When the (110) facet of CV₂ [Pbcn, orthorhombic] (3.5 Å slab) is calculated with HSE06 (remark: doubtful: it includes the strain energy of another functional's geometry), the γ_surf is 2.87 J m⁻².
We ran r2SCAN on the (001) surface of Fe6Co [I4/mmm] (9.8 Å film) and found that its electron work function is 3.69 eV.